Task: estimate the PBEsol result for Li(Zr) in rock-salt zirconium(III) nitride (3.7% Li-doped).
Answer: N(E) within ~0.4 eV of E_F 0.282 states/eV per atom